First-principles data

Q: What does TDDFT on the F centre (PBE0, in an embedded cluster) give for rhombohedral Rb4SrCl6 [R-3c]?
A: The TDDFT ⟨E_abs⟩ of the F center is 2.41 eV, the TD-DFT energy of the lowest component of the F-centre absorption band is 2.18 eV and the TD-DFT splitting of the F-centre absorption band is 0.58 eV.